{"compound": "rhombohedral boron monoselenide", "space_group": "R-3m", "method": "rev-vdW-DF2", "remark": "doubtful: two programs disagree under rev-vdW-DF2", "c-axis κ_lat at 300 K [W/m-K]": 3.093}
{"compound": "PtO2", "space_group": "P63mc", "system": "+1% biaxial strain in the (0001) plane", "method": "r²SCAN+D3(BJ)", "remark": "doubtful", "c-axis κ_lat at 300 K [W/m-K]": 4.247}